First-principles data

formula	symmetry	method	energy of mixing from Ba2GeP2 and Ba2SnP2 in the P21/c structure [meV/atom]
ordered Ba2Sn0.5Ge0.5P2	#4	r²SCAN	7.123